First-principles data

compound	theory	remark	result
67.9ZnO–19Al2O3–13.1SnO2 glass (mol%)	r2SCAN	a learned potential made the glass	static dielectric constant ε_0 11.2
Sb20Sn15Se65 glass	r²SCAN+rVV10	a learned potential made the glass	mass density 5.150 g/cm3; modulus of elasticity 20.7 GPa; average nearest-neighbor bond length 2.640 Å; energy of formation from the elements -0.228 eV/atom